Computed values

- Sn₄Cu₂ZrHf [P4mm, No. 99], Sc on the Zr site (Sc_Zr), site fraction 1/4: r²SCAN+SOC density of states within about 0.4 eV of the Fermi energy 0.402 states/eV per atom
- Ir₈NbTa₃ [P1, No. 1]: DFT-r2SCAN ΔHf -0.65 eV per atom